According to r²SCAN+rVV10, a single Au adatom on Ag(111) under 1.5% of biaxial compression has a distance to the nearest Ag atom (at the easiest hop's saddle) of 2.64 Å, a height above the clean surface's outermost atom (at the easiest hop's saddle) of 2.06 Å, a Bader charge (at the easiest hop's saddle) of -0.31 e and a magnitude of its Hirshfeld spin moment (at the easiest hop's saddle) of 0.00 μB.